Relaxed structures from a DFT study of Cl on C's site at the Si core of the basal 90° Shockley partial in SiC (P63mc)

They can include metastable forms and reference structures, such as a clean host or a free molecule. Learned potentials proposed many of the starting structures, and made any amorphous part.

The defect in the dipole's cell (C447ClSi448, charge -1), relaxed in r2SCAN:
896
Lattice="19.5527 -20.1928 -1.5565 17.7566 20.1928 1.5522 0 0 12.3107" pbc="T T T"
Si 8.97 -2.388 -0.185
C 8.886 -5.506 -0.062
C 26.434 -2.84 -0.092
C 17.597 -17.955 0.002
Si 19.384 -17.335 0.003
C 19.469 -15.443 -0.003
Si 15.968 -14.768 0.003
Si 21.253 -14.824 -0.008
C 15.988 -12.883 -0.003
C 21.291 -12.921 -0.013
Si 14.217 -12.265 -0.004
Si 19.52 -12.285 -0.01
Si 24.856 -12.314 -0.024
C 14.208 -10.392 -0.009
C 19.521 -10.394 -0.012
C 24.863 -10.405 -0.022
Si 12.43 -9.788 -0.01
Si 17.743 -9.761 -0.011
Si 23.077 -9.767 -0.019
Si 28.431 -9.762 -0.026
C 12.408 -7.914 -0.017
C 17.715 -7.87 -0.013
C 23.057 -7.865 -0.021
C 28.436 -7.837 -0.026
Si 8.88 -7.356 -0.033
Si 14.167 -7.28 -0.012
Si 19.483 -7.242 -0.015
Si 24.836 -7.228 -0.024
Si 30.223 -7.194 -0.026
C 14.124 -5.403 -0.011
C 19.424 -5.353 -0.017
C 24.786 -5.339 -0.03
C 30.241 -5.273 -0.028
Si 10.64 -4.888 -0.019
Si 5.406 -4.815 -0.02
Si 15.868 -4.747 -0.011
Si 21.189 -4.713 -0.024
Si 26.567 -4.699 -0.047
Si 32.061 -4.669 -0.013
C 10.649 -3.057 -0.01
C 5.489 -2.929 -0.017
C 15.766 -2.856 -0.006
C 21.07 -2.818 -0.029
C 32.132 -2.759 -0.007
Si 13.983 -2.253 -0.001
Si 3.789 -2.239 0.014
Si 19.256 -2.201 -0.016
Si 24.599 -2.159 -0.05
Si 30.317 -2.075 -0.013
C 13.78 -0.365 0.023
C 19.046 -0.315 -0.009
C 36.019 -0.299 0.012
C 30.633 -0.179 0.005
C 4.059 -0.347 0.078
Si 5.934 0.242 0.126
Si 11.988 0.229 0.068
Si 27.271 0.219 0.143
Si 9.403 0.204 1.201
Si 27.441 -2.143 1.334
C 8.069 -3.03 1.363
Si 25.186 0.449 1.373
C 8.97 2.094 1.412
C 20.246 -17.976 1.544
Si 16.763 -17.301 1.547
C 22.129 -15.465 1.533
C 16.83 -15.413 1.541
Si 23.926 -14.852 1.523
Si 18.602 -14.799 1.535
C 13.339 -12.86 1.539
C 18.636 -12.904 1.532
C 23.959 -12.941 1.519
Si 16.87 -12.269 1.534
Si 22.183 -12.298 1.525
C 11.55 -10.406 1.531
C 16.863 -10.388 1.53
C 22.189 -10.4 1.524
C 27.538 -10.413 1.513
Si 9.773 -9.809 1.527
Si 15.086 -9.77 1.531
Si 20.407 -9.763 1.526
Si 25.757 -9.76 1.516
C 9.762 -7.944 1.513
C 15.059 -7.888 1.527
C 20.383 -7.864 1.525
C 25.752 -7.844 1.514
Si 11.526 -7.325 1.527
Si 16.82 -7.254 1.527
Si 22.158 -7.234 1.519
Si 27.537 -7.19 1.514
C 6.254 -5.459 1.517
C 11.504 -5.464 1.529
C 16.764 -5.369 1.527
C 22.103 -5.34 1.516
C 27.526 -5.273 1.506
Si 8.026 -4.879 1.458
Si 13.236 -4.786 1.527
Si 18.519 -4.727 1.523
Si 23.877 -4.694 1.51
Si 29.343 -4.618 1.512
C 2.887 -2.872 1.545
C 13.162 -2.895 1.538
C 18.402 -2.834 1.524
C 23.757 -2.798 1.504
C 29.363 -2.701 1.507
Si 6.37 -2.36 1.528
Si 11.391 -2.311 1.524
Si 16.603 -2.216 1.534
Si 21.929 -2.185 1.513
Si 33.107 -2.161 1.537
C 21.692 -0.302 1.518
C 33.393 -0.275 1.543
Si 19.894 0.324 1.53
Si 35.181 0.344 1.546
C 14.381 2.179 1.546
C 19.728 2.217 1.535
C 24.96 2.316 1.542
Si 5.187 2.795 1.546
Si 10.753 2.758 1.513
Si 16.154 2.822 1.541
Si 21.477 2.856 1.532
C 5.255 4.696 1.536
C 10.69 4.66 1.527
C 16.068 4.713 1.538
C 21.401 4.742 1.542
Si 7.06 5.306 1.506
Si 12.471 5.317 1.535
Si 17.84 5.354 1.539
Si 23.157 5.389 1.549
C 7.081 7.227 1.522
C 12.445 7.228 1.536
C 17.798 7.25 1.541
C 23.122 7.271 1.549
Si 10.656 7.856 1.532
Si 16.013 7.872 1.54
Si 21.346 7.88 1.544
C 10.657 9.773 1.535
C 16.005 9.767 1.541
C 21.33 9.76 1.543
C 26.645 9.771 1.542
Si 14.227 10.407 1.539
Si 19.559 10.393 1.542
Si 24.869 10.377 1.542
C 24.864 12.246 1.536
C 14.247 12.314 1.542
C 19.571 12.285 1.544
Si 16.036 12.934 1.544
Si 21.346 12.895 1.543
C 16.09 14.827 1.549
C 21.387 14.778 1.545
C 11.152 -0.421 1.59
C 1.35 -0.315 1.561
C 16.385 -0.331 1.552
Si 3.156 0.303 1.574
Si 14.566 0.285 1.578
Si 30.272 0.607 1.608
C 3.362 2.193 1.556
C 30.136 2.412 1.594
Si 26.718 2.899 1.604
Si 31.917 2.956 1.566
C 26.692 4.79 1.584
C 31.956 4.826 1.564
Si 28.438 5.449 1.56
C 28.432 7.318 1.554
Si 26.657 7.908 1.553
Si 17.887 15.451 1.551
C 18.001 17.347 1.561
Si 16.251 18 1.562
C 6.745 -0.525 1.761
Cl 28.255 -0.12 2.268
C 8.276 -0.529 2.472
Si 8.805 -2.359 2.906
Si 8.879 -7.342 3.047
C 8.875 -5.482 3.021
C 24.817 -5.298 3.047
Si 10.614 -4.832 3.049
Si 26.602 -4.615 3.042
C 26.536 -2.682 3.01
Si 24.665 -2.131 3.018
C 24.422 -0.25 2.988
Si 22.566 0.35 3.03
Si 7.944 2.719 2.972
C 7.958 4.641 3.024
C 17.6 -17.955 3.086
Si 19.383 -17.336 3.081
C 19.467 -15.442 3.077
Si 15.975 -14.763 3.081
Si 21.252 -14.821 3.071
C 15.991 -12.88 3.075
C 21.29 -12.92 3.066
Si 14.219 -12.266 3.08
Si 19.519 -12.284 3.07
Si 24.858 -12.314 3.055
C 14.21 -10.395 3.073
C 19.521 -10.393 3.067
C 24.866 -10.404 3.057
Si 12.433 -9.792 3.07
Si 17.743 -9.761 3.07
Si 23.083 -9.76 3.06
Si 28.43 -9.758 3.052
C 12.415 -7.924 3.062
C 17.715 -7.87 3.067
C 23.069 -7.851 3.058
C 28.436 -7.831 3.054
Si 14.169 -7.281 3.064
Si 19.483 -7.242 3.064
Si 24.852 -7.204 3.052
Si 30.223 -7.191 3.06
C 14.126 -5.404 3.062
C 19.425 -5.353 3.062
C 30.242 -5.268 3.062
Si 5.406 -4.821 3.066
Si 15.867 -4.745 3.066
Si 21.19 -4.713 3.056
Si 32.069 -4.679 3.065
C 5.494 -2.943 3.075
C 10.571 -2.937 3.055
C 15.762 -2.852 3.071
C 21.068 -2.821 3.053
C 32.153 -2.779 3.077
Si 3.784 -2.249 3.084
Si 13.973 -2.247 3.081
Si 19.256 -2.202 3.062
Si 30.366 -2.081 3.066
C 3.975 -0.351 3.116
C 13.694 -0.365 3.135
C 19.04 -0.317 3.061
C 36.018 -0.295 3.096
C 30.867 -0.199 3.121
Si 5.767 0.239 3.149
Si 0.515 0.326 3.107
Si 17.243 0.311 3.078
Si 32.623 0.393 3.099
C 6.073 2.13 3.07
C 11.662 2.121 3.083
C 17.07 2.205 3.076
C 22.366 2.239 3.069
C 32.749 2.289 3.104
Si 2.496 2.832 3.098
Si 13.453 2.784 3.085
Si 18.827 2.841 3.071
Si 24.095 2.903 3.078
Si 29.323 3.054 3.141
C 13.378 4.683 3.076
C 18.743 4.729 3.076
C 24.044 4.781 3.093
C 29.325 4.89 3.112
Si 9.761 5.28 3.061
Si 15.158 5.337 3.078
Si 20.505 5.369 3.078
Si 25.796 5.428 3.101
Si 31.098 5.466 3.102
C 9.76 7.208 3.07
C 15.122 7.241 3.078
C 20.465 7.258 3.081
C 25.776 7.3 3.092
Si 7.979 7.862 3.064
Si 13.333 7.864 3.077
Si 18.685 7.877 3.079
Si 24 7.894 3.086
Si 29.317 7.924 3.091
C 13.33 9.771 3.078
C 18.672 9.764 3.08
C 23.985 9.763 3.081
Si 11.55 10.426 3.073
Si 16.898 10.401 3.08
Si 22.212 10.385 3.081
C 16.916 12.299 3.082
C 22.215 12.266 3.081
C 11.562 12.351 3.074
Si 18.697 12.918 3.084
Si 23.988 12.865 3.075
Si 13.359 12.962 3.078
C 18.75 14.808 3.088
C 13.401 14.863 3.081
Si 20.536 15.426 3.086
Si 15.214 15.472 3.087
C 15.321 17.37 3.096
Si 18.91 17.982 3.1
Si 11.817 0.22 3.184
C 27.568 2.44 3.242
Si 27.977 0.846 4.069
Si 8.338 0.213 4.294
C 8.055 -3.009 4.496
C 8.798 2.08 4.502
C 20.243 -17.975 4.62
C 22.128 -15.464 4.608
C 16.822 -15.424 4.621
Si 23.925 -14.851 4.597
Si 18.598 -14.804 4.617
C 13.329 -12.878 4.618
C 18.632 -12.907 4.61
C 23.958 -12.94 4.594
Si 16.866 -12.273 4.615
Si 22.183 -12.296 4.602
C 11.551 -10.405 4.611
C 16.862 -10.39 4.611
C 22.191 -10.396 4.601
C 27.538 -10.411 4.589
Si 9.772 -9.81 4.603
Si 15.086 -9.769 4.61
Si 20.409 -9.76 4.604
Si 25.759 -9.755 4.593
C 9.762 -7.946 4.586
C 15.058 -7.886 4.606
C 20.387 -7.86 4.602
C 25.757 -7.833 4.592
Si 11.525 -7.323 4.591
Si 16.819 -7.253 4.605
Si 22.164 -7.226 4.597
Si 27.542 -7.176 4.591
C 6.254 -5.465 4.599
C 11.502 -5.458 4.582
C 16.763 -5.369 4.604
C 22.115 -5.33 4.594
C 27.529 -5.244 4.593
Si 8.017 -4.87 4.557
Si 13.242 -4.797 4.601
Si 18.518 -4.726 4.601
Si 23.894 -4.674 4.586
Si 29.331 -4.6 4.597
C 2.89 -2.867 4.625
C 13.176 -2.917 4.609
C 18.4 -2.834 4.6
C 23.791 -2.773 4.575
C 29.331 -2.612 4.606
Si 11.41 -2.364 4.625
Si 6.374 -2.3 4.611
Si 16.603 -2.216 4.608
Si 21.939 -2.177 4.585
Si 33.123 -2.161 4.615
Si 27.374 -2.063 4.617
C 16.397 -0.33 4.614
C 21.688 -0.296 4.562
C 33.4 -0.269 4.648
Si 14.591 0.288 4.635
Si 19.888 0.325 4.589
Si 35.189 0.348 4.643
Si 25.105 0.394 4.595
Si 30.109 0.592 4.632
C 3.376 2.188 4.641
C 14.397 2.181 4.618
C 19.722 2.218 4.607
C 24.96 2.295 4.633
Si 10.684 2.685 4.596
Si 5.207 2.781 4.631
Si 16.161 2.825 4.615
Si 21.469 2.859 4.605
C 10.657 4.62 4.607
C 5.262 4.686 4.616
C 16.073 4.715 4.615
C 21.398 4.746 4.616
C 31.969 4.843 4.639
Si 7.067 5.293 4.586
Si 12.454 5.298 4.612
Si 17.843 5.356 4.615
Si 23.149 5.406 4.621
C 7.084 7.22 4.599
C 12.437 7.218 4.613
C 17.8 7.251 4.618
C 23.119 7.283 4.624
C 28.431 7.332 4.637
Si 10.653 7.857 4.609
Si 16.015 7.872 4.617
Si 21.343 7.885 4.62
Si 26.652 7.913 4.633
C 10.656 9.775 4.61
C 16.006 9.768 4.618
C 21.327 9.763 4.62
C 26.642 9.774 4.619
Si 14.228 10.41 4.615
Si 19.557 10.394 4.62
Si 24.867 10.381 4.619
C 14.247 12.317 4.616
C 19.569 12.285 4.622
C 24.864 12.252 4.613
Si 16.036 12.934 4.62
Si 21.344 12.895 4.621
C 16.091 14.828 4.624
C 21.386 14.777 4.623
Si 17.887 15.453 4.628
C 18.002 17.351 4.637
Si 16.251 18.002 4.637
C 6.594 -0.405 4.69
C 1.368 -0.317 4.654
Si 3.184 0.298 4.674
C 30.211 2.45 4.668
Si 26.644 3.046 4.709
Si 31.953 2.98 4.651
C 26.663 4.879 4.675
Si 28.437 5.47 4.654
C 11.021 -0.534 4.835
C 26.848 -0.241 4.907
C 9.48 -0.556 5.513
Si 8.97 -2.388 5.971
Si 21.251 -14.824 6.149
C 21.29 -12.921 6.143
Si 19.518 -12.286 6.147
Si 24.856 -12.312 6.131
C 14.206 -10.396 6.149
C 19.521 -10.394 6.144
C 24.865 -10.401 6.133
Si 12.43 -9.788 6.148
Si 17.743 -9.762 6.147
Si 23.083 -9.758 6.137
Si 28.432 -9.761 6.128
C 12.408 -7.914 6.139
C 17.716 -7.87 6.144
C 23.071 -7.849 6.136
C 28.439 -7.836 6.127
Si 8.88 -7.356 6.123
Si 14.167 -7.28 6.144
Si 19.485 -7.241 6.141
Si 24.853 -7.203 6.131
Si 30.23 -7.202 6.125
C 8.886 -5.506 6.094
C 14.123 -5.403 6.145
C 19.426 -5.351 6.138
C 24.82 -5.294 6.129
C 30.257 -5.287 6.122
Si 10.64 -4.888 6.136
Si 5.405 -4.815 6.136
Si 15.867 -4.746 6.144
Si 21.191 -4.709 6.131
Si 32.078 -4.685 6.14
C 10.649 -3.057 6.145
C 5.489 -2.929 6.139
C 15.765 -2.855 6.148
C 21.068 -2.815 6.123
C 32.168 -2.782 6.144
Si 19.253 -2.199 6.136
Si 24.63 -2.122 6.14
Si 30.385 -2.101 6.137
C 19.04 -0.313 6.137
C 24.219 -0.259 6.094
Si 22.475 0.346 6.117
C 11.689 2.122 6.139
C 22.34 2.244 6.145
Si 7.955 2.722 6.09
Si 13.465 2.796 6.149
C 7.962 4.644 6.123
Si 9.762 5.284 6.141
C 9.761 7.211 6.146
Si 7.979 7.863 6.14
Si 11.553 10.421 6.149
C 11.569 12.34 6.148
C 17.596 -17.959 6.164
Si 19.383 -17.338 6.161
C 19.466 -15.446 6.155
Si 15.951 -14.789 6.158
C 15.978 -12.897 6.151
Si 14.212 -12.27 6.155
Si 26.61 -4.625 6.15
C 26.554 -2.698 6.19
Si 13.982 -2.253 6.154
Si 3.788 -2.239 6.17
C 13.78 -0.365 6.178
C 4.058 -0.347 6.233
C 36.025 -0.3 6.176
C 30.737 -0.216 6.169
Si 11.988 0.229 6.223
Si 0.509 0.326 6.182
Si 17.233 0.311 6.155
Si 32.558 0.381 6.18
C 6.104 2.139 6.186
C 17.066 2.204 6.155
C 27.521 2.343 6.227
C 32.733 2.268 6.187
Si 2.494 2.835 6.175
Si 18.825 2.84 6.15
Si 24.058 2.935 6.154
Si 34.507 2.877 6.179
Si 29.292 2.971 6.212
C 13.383 4.689 6.151
C 18.743 4.728 6.154
C 24.029 4.804 6.162
C 29.3 4.837 6.189
Si 15.162 5.34 6.152
Si 20.505 5.369 6.157
Si 31.077 5.436 6.177
Si 25.778 5.462 6.201
C 15.125 7.242 6.154
C 20.465 7.259 6.159
C 25.768 7.322 6.18
Si 13.335 7.863 6.151
Si 18.685 7.877 6.158
Si 23.992 7.903 6.167
Si 29.316 7.927 6.173
C 13.332 9.769 6.152
C 18.671 9.764 6.159
C 23.981 9.769 6.159
Si 16.897 10.401 6.158
Si 22.209 10.388 6.159
C 16.916 12.299 6.159
C 22.214 12.268 6.159
Si 18.697 12.919 6.161
Si 23.988 12.862 6.154
Si 13.363 12.957 6.155
C 18.75 14.809 6.165
C 13.409 14.857 6.158
Si 20.536 15.429 6.165
Si 15.218 15.472 6.164
C 15.331 17.369 6.173
Si 18.912 17.982 6.181
Si 5.934 0.242 6.281
Si 27.125 0.517 6.622
Si 9.404 0.204 7.357
C 8.069 -3.03 7.519
Si 8.026 -4.88 7.614
Si 25.028 0.526 7.58
C 8.97 2.095 7.568
C 20.244 -17.979 7.701
C 22.129 -15.467 7.688
C 16.815 -15.426 7.695
Si 23.926 -14.853 7.677
Si 18.592 -14.807 7.691
C 13.331 -12.879 7.693
C 18.63 -12.909 7.686
C 23.958 -12.942 7.673
Si 16.862 -12.278 7.689
Si 22.183 -12.297 7.679
C 11.55 -10.41 7.688
C 16.861 -10.394 7.684
C 22.19 -10.397 7.676
C 27.539 -10.414 7.666
Si 9.773 -9.81 7.685
Si 15.085 -9.773 7.686
Si 20.408 -9.762 7.681
Si 25.759 -9.759 7.67
C 9.762 -7.945 7.67
C 15.059 -7.89 7.682
C 20.385 -7.863 7.679
C 25.758 -7.84 7.669
Si 11.526 -7.325 7.684
Si 16.819 -7.254 7.682
Si 22.161 -7.23 7.674
Si 27.546 -7.196 7.668
C 6.254 -5.46 7.673
C 11.504 -5.464 7.684
C 16.763 -5.369 7.681
C 22.106 -5.336 7.67
C 27.552 -5.281 7.667
Si 13.236 -4.786 7.683
Si 18.517 -4.726 7.677
Si 23.879 -4.685 7.663
Si 29.379 -4.658 7.674
C 2.887 -2.872 7.701
C 13.162 -2.895 7.693
C 18.399 -2.832 7.676
C 23.751 -2.793 7.654
C 29.452 -2.762 7.681
Si 6.37 -2.36 7.683
Si 11.391 -2.311 7.68
Si 16.601 -2.215 7.688
Si 21.918 -2.179 7.665
Si 33.117 -2.169 7.698
Si 27.651 -2.108 7.718
C 11.153 -0.421 7.745
C 1.351 -0.316 7.72
C 16.385 -0.329 7.706
C 21.656 -0.298 7.662
C 33.385 -0.278 7.709
Si 3.156 0.303 7.731
Si 14.566 0.286 7.733
Si 19.873 0.325 7.68
Si 35.177 0.342 7.71
Si 29.954 0.402 7.727
C 3.362 2.193 7.713
C 14.381 2.179 7.701
C 19.719 2.219 7.689
C 30.099 2.296 7.736
C 24.902 2.387 7.703
Si 5.187 2.795 7.702
Si 10.754 2.758 7.668
Si 16.154 2.822 7.695
Si 21.465 2.862 7.69
Si 31.874 2.902 7.72
C 5.255 4.696 7.691
C 10.691 4.66 7.682
C 16.069 4.713 7.693
C 21.396 4.747 7.699
C 26.668 4.846 7.735
C 31.932 4.788 7.715
Si 7.06 5.307 7.661
Si 12.471 5.318 7.69
Si 17.841 5.354 7.694
Si 23.148 5.401 7.71
Si 28.431 5.461 7.723
C 7.081 7.228 7.676
C 12.446 7.228 7.691
C 17.799 7.25 7.696
C 23.119 7.28 7.706
C 28.429 7.326 7.71
Si 10.656 7.856 7.687
Si 16.014 7.872 7.695
Si 21.343 7.884 7.701
Si 26.653 7.915 7.716
C 10.658 9.774 7.688
C 16.006 9.767 7.696
C 21.328 9.762 7.698
C 26.644 9.776 7.701
Si 14.227 10.407 7.693
Si 19.557 10.395 7.698
Si 24.866 10.379 7.699
C 24.863 12.247 7.692
C 14.247 12.314 7.695
C 19.569 12.286 7.7
Si 16.036 12.933 7.699
Si 21.345 12.896 7.699
C 16.091 14.827 7.703
C 21.386 14.778 7.7
Si 17.887 15.451 7.706
C 18.003 17.347 7.716
Si 16.254 17.999 7.716
Si 26.657 2.991 7.77
C 6.746 -0.525 7.916
C 28.192 -0.256 7.877
C 8.277 -0.529 8.627
Si 8.805 -2.359 9.061
C 24.307 -0.256 9.126
Si 7.944 2.719 9.127
C 17.588 -17.958 9.237
Si 19.376 -17.339 9.235
C 19.463 -15.445 9.23
Si 15.958 -14.78 9.235
Si 21.249 -14.823 9.225
C 15.984 -12.892 9.23
C 21.288 -12.921 9.218
Si 14.214 -12.274 9.233
Si 19.517 -12.286 9.223
Si 24.858 -12.316 9.208
C 14.208 -10.4 9.226
C 19.52 -10.395 9.22
C 24.865 -10.406 9.209
Si 12.433 -9.795 9.225
Si 17.742 -9.763 9.222
Si 23.082 -9.762 9.214
Si 28.433 -9.766 9.206
C 12.415 -7.926 9.217
C 17.714 -7.872 9.22
C 23.068 -7.854 9.212
C 28.441 -7.846 9.206
Si 8.88 -7.343 9.203
Si 14.169 -7.282 9.219
Si 19.482 -7.243 9.217
Si 24.85 -7.211 9.208
Si 30.229 -7.206 9.219
C 8.875 -5.482 9.176
C 14.126 -5.404 9.217
C 19.422 -5.354 9.215
C 24.815 -5.306 9.199
C 30.255 -5.291 9.227
Si 5.406 -4.821 9.222
Si 10.613 -4.832 9.205
Si 15.867 -4.745 9.221
Si 21.185 -4.713 9.209
Si 32.078 -4.692 9.226
Si 26.605 -4.643 9.187
C 5.494 -2.943 9.23
C 10.571 -2.937 9.21
C 15.763 -2.851 9.226
C 21.057 -2.82 9.203
C 32.173 -2.797 9.241
C 26.54 -2.726 9.15
Si 3.784 -2.249 9.24
Si 13.974 -2.246 9.237
Si 19.249 -2.2 9.215
Si 24.646 -2.133 9.161
Si 30.396 -2.106 9.235
C 19.034 -0.315 9.22
C 30.805 -0.242 9.239
Si 17.24 0.311 9.235
Si 22.506 0.348 9.185
Si 32.554 0.37 9.249
C 6.074 2.129 9.225
C 11.663 2.121 9.239
C 17.068 2.205 9.233
C 22.346 2.241 9.229
Si 13.453 2.784 9.241
Si 18.825 2.841 9.23
C 7.959 4.641 9.179
C 13.379 4.682 9.232
C 18.742 4.729 9.233
Si 9.762 5.28 9.216
Si 15.159 5.336 9.234
Si 20.504 5.369 9.238
C 9.761 7.208 9.225
C 15.123 7.24 9.234
C 20.464 7.259 9.239
Si 7.98 7.861 9.218
Si 13.334 7.863 9.232
Si 18.685 7.877 9.236
Si 23.998 7.894 9.247
Si 29.314 7.918 9.249
C 13.332 9.77 9.233
C 18.671 9.764 9.236
C 23.984 9.763 9.238
Si 11.552 10.421 9.228
Si 16.897 10.401 9.236
Si 22.212 10.385 9.237
C 11.566 12.344 9.229
C 16.915 12.299 9.238
C 22.215 12.266 9.236
Si 18.696 12.918 9.24
Si 23.988 12.864 9.231
Si 13.362 12.955 9.234
C 18.749 14.808 9.244
C 13.408 14.854 9.238
Si 20.535 15.426 9.242
Si 15.218 15.47 9.244
C 3.976 -0.352 9.272
C 13.695 -0.364 9.291
C 36.011 -0.299 9.257
Si 5.767 0.239 9.304
Si 11.818 0.22 9.34
Si 0.511 0.324 9.266
C 32.719 2.263 9.255
C 27.53 2.369 9.294
Si 2.495 2.83 9.255
Si 24.068 2.925 9.256
Si 34.495 2.877 9.252
Si 29.282 2.988 9.269
C 24.032 4.796 9.259
C 29.307 4.847 9.254
Si 25.791 5.426 9.28
Si 31.077 5.438 9.254
C 25.774 7.299 9.257
C 15.328 17.367 9.253
Si 18.909 17.981 9.257
Si 27.85 0.547 9.554
Si 8.339 0.213 10.449
C 23.958 -12.942 10.749
C 27.539 -10.415 10.745
Si 25.758 -9.762 10.748
C 9.763 -7.948 10.741
C 25.753 -7.846 10.747
Si 11.525 -7.323 10.746
Si 27.542 -7.198 10.741
C 11.502 -5.458 10.737
C 22.104 -5.338 10.746
C 27.527 -5.285 10.732
Si 8.017 -4.87 10.712
Si 23.88 -4.69 10.735
Si 29.321 -4.609 10.748
C 8.055 -3.009 10.652
C 23.76 -2.79 10.708
C 29.305 -2.626 10.748
Si 21.924 -2.181 10.733
Si 27.319 -2.098 10.739
C 21.675 -0.3 10.73
C 26.755 -0.293 10.726
Si 25.057 0.372 10.692
Si 29.906 0.533 10.701
C 8.799 2.08 10.657
Si 7.068 5.293 10.741
C 20.241 -17.975 10.773
C 22.128 -15.464 10.762
C 16.822 -15.42 10.775
Si 23.925 -14.851 10.752
Si 18.597 -14.802 10.77
C 13.331 -12.882 10.773
C 18.634 -12.906 10.764
Si 16.867 -12.272 10.766
Si 22.182 -12.299 10.755
C 11.551 -10.411 10.764
C 16.862 -10.39 10.762
C 22.188 -10.401 10.753
Si 9.774 -9.813 10.758
Si 15.086 -9.77 10.763
Si 20.407 -9.763 10.757
C 15.058 -7.886 10.76
C 20.382 -7.864 10.755
Si 16.819 -7.254 10.759
Si 22.158 -7.233 10.751
C 6.255 -5.466 10.754
C 16.763 -5.369 10.759
Si 13.243 -4.797 10.757
Si 18.517 -4.727 10.756
C 2.89 -2.868 10.781
C 13.176 -2.917 10.765
C 18.4 -2.834 10.757
Si 11.41 -2.364 10.78
Si 6.374 -2.301 10.766
Si 16.604 -2.216 10.765
Si 33.111 -2.162 10.78
C 6.595 -0.405 10.846
C 1.367 -0.318 10.809
C 16.398 -0.33 10.774
C 33.357 -0.27 10.801
Si 3.184 0.298 10.83
Si 14.591 0.288 10.792
Si 19.882 0.324 10.753
Si 35.163 0.347 10.797
C 3.376 2.188 10.796
C 14.397 2.181 10.775
C 19.72 2.217 10.768
C 24.958 2.268 10.773
C 30.149 2.382 10.796
Si 10.684 2.685 10.751
Si 5.207 2.781 10.786
Si 16.161 2.825 10.772
Si 21.468 2.857 10.772
Si 26.689 2.923 10.847
Si 31.898 2.941 10.795
C 10.658 4.62 10.762
C 5.262 4.685 10.771
C 16.073 4.715 10.771
C 21.397 4.744 10.777
C 26.675 4.801 10.818
C 31.948 4.814 10.79
Si 12.454 5.297 10.767
Si 17.842 5.355 10.773
Si 23.15 5.402 10.791
Si 28.434 5.438 10.804
C 7.084 7.219 10.754
C 12.438 7.216 10.769
C 17.8 7.251 10.774
C 23.118 7.279 10.786
C 28.43 7.31 10.789
Si 10.655 7.855 10.764
Si 16.015 7.872 10.772
Si 21.343 7.883 10.779
Si 26.656 7.903 10.792
C 10.659 9.771 10.766
C 16.006 9.767 10.774
C 21.328 9.762 10.776
C 26.644 9.767 10.777
Si 14.228 10.409 10.772
Si 19.557 10.394 10.776
Si 24.87 10.377 10.776
C 24.865 12.25 10.769
C 14.247 12.316 10.775
C 19.569 12.284 10.777
Si 16.036 12.934 10.778
Si 21.344 12.894 10.777
C 16.09 14.828 10.783
C 21.386 14.776 10.779
Si 17.887 15.453 10.785
C 18.001 17.35 10.795
Si 16.25 18 10.797
C 11.021 -0.534 10.99
C 9.48 -0.556 11.668
C 24.248 -0.286 12.237
Si 7.955 2.722 12.245
Si 0.505 0.327 12.333
Si 17.236 0.31 12.316
Si 22.501 0.337 12.277
Si 32.53 0.405 12.336
C 6.104 2.139 12.341
C 11.689 2.122 12.294
C 17.067 2.204 12.313
C 22.358 2.234 12.304
C 32.722 2.284 12.334
Si 2.492 2.835 12.329
Si 13.465 2.796 12.305
Si 18.826 2.838 12.31
Si 24.094 2.898 12.313
Si 29.278 2.947 12.34
Si 34.5 2.882 12.327
C 7.962 4.644 12.279
C 13.383 4.689 12.307
C 18.742 4.727 12.312
C 24.042 4.777 12.321
C 29.306 4.822 12.338
Si 9.762 5.283 12.296
Si 15.161 5.34 12.308
Si 20.505 5.367 12.315
Si 31.076 5.429 12.33
C 9.762 7.21 12.302
C 15.124 7.242 12.31
C 20.464 7.257 12.316
C 25.777 7.288 12.333
Si 7.98 7.861 12.296
Si 13.335 7.862 12.307
Si 18.685 7.876 12.314
Si 24.002 7.889 12.323
Si 29.316 7.916 12.325
C 13.332 9.768 12.309
C 18.672 9.764 12.314
C 23.986 9.76 12.315
Si 11.552 10.419 12.308
Si 16.897 10.4 12.313
Si 22.213 10.383 12.315
C 11.568 12.337 12.311
C 16.916 12.299 12.316
C 22.216 12.264 12.314
Si 18.697 12.918 12.317
Si 23.989 12.861 12.31
Si 13.362 12.957 12.316
C 18.75 14.808 12.321
C 13.407 14.857 12.323
Si 20.536 15.428 12.321
Si 15.215 15.473 12.324
C 15.324 17.372 12.334
Si 18.912 17.981 12.337
C 27.565 2.234 12.383
Si 25.803 5.41 12.351
